Simulation summary

Q: What does PET-MAD-S 1.6 (machine-learned potential) give for ZrIr6Al intermetallic (P4/mmm) (uniaxially strained by +2% along [001])?
A: The strain-induced change in total energy is 4.176 meV atom⁻¹ and the axial stress under uniaxial loading (tensile positive) is 4.611 GPa.

Task: estimate the GGA-PBEsol result for Ge4Si7C (P3m1) (+0.75% biaxial strain in the (0001) plane).
Answer: strain-induced change in total energy 1.278 meV atom⁻¹ and average of the two in-plane principal stresses (tension taken as positive) 1.465 GPa